Mo substituting for Si at the metastable form of the coincidence interface of tetragonal MoSi2(110) with O-terminated α-quartz SiO2(0001), most stable site, one antisite atom per 1.59 nm², matched at 9:7 surface cells, rotated by 19°, SiO2 strained by 4.4% and 4%; r2SCAN (remark: an idealized interface, with no sites tried inside the SiO2; the partner has distorted; the clean interface may be only metastable; the host has moments that may be an artifact); nearest-neighbour Mo-Si distance of the antisite atom 2.39 angstrom; d_min(Mo-Mo) from the antisite atom 2.64 angstrom; AIM charge of the Mo antisite 0.37 e; Hirshfeld atomic magnetic moment of the Mo antisite atom 0.00 Bohr magnetons; volume of the Voronoi cell centered on the antisite Mo atom 16.8 Å³